Computed values

α-quartz SiO2, As substituting for Si adjacent to Ga substituting for Si, charge +1, spin 1/2, about C1 symmetry, nucleus: Si with 4 O at 1.60 to 1.63 Å, 3.85 Å from the atom with the most spin by DD-PBE0 on HSE06 geometries (remark: HSE06, which gave the structure, may spread the hole too far) → spin density integrated over the atom's Voronoi cell 0.000 electrons
SiC (F-43m), compressive loading in the [110] direction, uniaxial stress state by r²SCAN → compressive Cauchy stress at a compressive strain of 12% 82.0 GPa
TaSi2 (P6222), N(i) migration by PBEsol on rescaled r2SCAN geometries (remark: not checked against measurements; a lower path may have been missed) → Em in the (001) plane (w/o ZPE) 0.75 eV, activation energy for migration in the (001) plane including r2SCAN zero-point energy 0.72 eV
the reaction RuCl2(CO)3* → RuCl2(CO)2* + CO* on Al-terminated RuAl(100) precovered with 13.0 H per nm², 1.07 nm² cell by harmonic transition-state theory on RPBE//rev-vdW-DF2 (remark: the layer rearranges into a higher form than its reference, and a lower one may exist; it may split as it lands; the barrier may be too high, as the path starts above the reactants' lowest state; may be too fast, as any rise to the separated fragments isn't counted) → lg(k_fwd/s⁻¹) at 200 °C 6.2, lg(k_fwd/s⁻¹) at 300 °C 7.5, lg(k_fwd/s⁻¹) at 400 °C 8.4
bare Ge(100) p(2×2) surface with tilted dimers, Cl atom (in AlCl2; bonded to Al; one of 2 alike) of the adsorbed product of the step AlCl3 → AlCl2* + Cl*, θ = 0.78 nm⁻² by PBEsol ΔSCF on r2SCAN+rVV10 geometries (remark: its lab check passed, but had no case like this; the product may have lower forms) → Cl 2p3/2 BE (vs. E_vac of the adsorbate-free surface, one-point calibration to experiment) 203.16 eV
Ge4SeS3 (P-1), Al interstitial, ordered phase of the alloy by r2SCAN+rVV10 → closest aluminum–sulfur distance, charge state +3 2.25 angstrom, closest aluminum–sulfur distance, charge state +2 2.23 angstrom, closest aluminum–sulfur distance, charge state +1 2.23 angstrom
reaction Cu(hfac)(cod)(g) + 8/3 NH3(g) → Cu(s) + cod(g) + 3/2 C2H2(g) + 2 CO(g) + 4/3 N2(g) + 6 HF(g), cod: 1,5-cyclooctadiene, hfac: hexafluoroacetylacetonate by RPBE//rev-vdW-DF2 (remark: this method missed its lab check, putting depositions too far uphill) → electronic energy change of the reaction, ΔE 2.79 eV, thermodynamic driving force as ΔG of reaction at 200 °C, each gas at 1 bar -3.93 eV, thermodynamic driving force as ΔG of reaction at 300 °C, each gas at 1 bar -5.19 eV, thermodynamic driving force as ΔG of reaction at 400 °C, each gas at 1 bar -6.45 eV
β-Si3N4(0001) with 6.0 NH2 and 6.0 NH per nm², etch step (*N)2(*NH)HfF + HCl(g) → (*N)2HfClF···*NH2 (HCl adding across the Hf-N back bond (to *NH); Hf in place of the reacting Si atom; the site also has a dative bond to *NH), 1.50 nm² cell by HSE06-D3(BJ)//r2SCAN+rVV10 (remark: not checked against measurements) → ΔE_rxn from isolated reactants to product -1.46 eV
monoclinic ZrO2 (P21/c), C on O's site next to Ca on Zr's site, charge -1, spin 1/2, on the O site with 3 Zr at a mean 2.09 Å, about C1 symmetry, nucleus: O with 3 Zr at 2.04 to 2.16 Å, 2.74 Å from the atom with the most spin by r2SCAN on HSE06 geometries → spin density integrated over the atom's Voronoi cell 0.031 electrons
reaction of H3PO4 with Ge(OH)3–OGe(OH)3 (model compound for GeO2) that cleaves the Ge–O linkage in aqueous solution, 4 additional explicit water molecules, 1 M etchant, associative mechanism by ωB97M-V/SMD//B3LYP-D4 (remark: this method missed its lab check) → ΔG‡(25 °C, largest rise from reactants or any earlier minimum) 34.2 kJ mol⁻¹, log10 of the per-bond transition state theory rate in s⁻¹ at 25 °C in 1 M etchant 6.8, log_10 of the per-bond second-order Eyring rate constant (M⁻¹ s⁻¹) at 25 °C in the dilute limit 6.8
Fe (Im-3m), cleavage through a sheet of interstitial H in the (100) plane, 3.22 H per nm² or 1 per 4 primitive cells of the plane, neutral cell, cut between atomic planes 1.39 Å apart by GGA-PBEsol → cleavage stress σ at an opening of 0.25 Å (unrelaxed) 27.6 GPa, cleavage stress σ at an opening of 0.45 Å (unrelaxed) 37.4 GPa, cleavage stress σ at an opening of 0.6 Å (unrelaxed) 39.4 GPa, cleavage stress σ at an opening of 0.65 Å (unrelaxed) 39.2 GPa, cleavage stress σ at an opening of 0.9 Å (unrelaxed) 34.5 GPa, cleavage stress σ at an opening of 1.4 Å (unrelaxed) 20.6 GPa
F on O's site in amorphous In-Ga oxide (In:Ga = 1:5), at an O site originally bonded to Ga at 1.91 Å, Ga at 2.06 Å, Ga at 2.07 Å, In at 2.33 Å by DD-PBE0 (remark: a learned potential made the glass; not checked against measurements; one site in one model) → Fermi level, counted upwards from the conduction band minimum, at which the ion takes two electrons and parts into a neutral O vacancy and a distant ion (charge +1) 0.09 eV